At the r2SCAN+rVV10 level, Y4BTe3 (Cmmm) shows a L* value of 58, a CIE a* of 1, a CIE b* of -4 and a CIE 1976 a,b chroma of 4.
At the r2SCAN level, Ag2K3F7 (Ccce) shows a L* value of 74, a CIE a* of 5, a CIE b* of 89 and a CIE 1976 a,b chroma of 89.
According to r2SCAN+rVV10, Bi8Ni3La4 (P-4m2) has a L* value of 73, a CIE a* of 1, a CIE b* of 4 and a CIE 1976 a,b chroma of 4.
At the r2SCAN level, Ru3Ta (R-3m) shows a L* value of 82, a CIE a* of 1, a CIE b* of 1 and a CIE 1976 a,b chroma of 1.
According to r2SCAN, GaAuMg (Pnma) has a L* value of 80, a CIE a* of 2, a CIE b* of -4 and a CIE 1976 a,b chroma of 5.
At the r2SCAN level, Au4BaSi2 (Cmmm) shows a L* value of 77, a CIE a* of -1, a CIE b* of -3 and a CIE 1976 a,b chroma of 4.
At the r2SCAN level, CuPd4Sr2P3 (P-4m2) shows a L* value of 75, a CIE a* of -2, a CIE b* of 6 and a CIE 1976 a,b chroma of 7.
At the r2SCAN+rVV10 level, SnAuTlTe2 (P2/c) shows a L* value of 75, a CIE a* of -1, a CIE b* of -1 and a CIE 1976 a,b chroma of 1.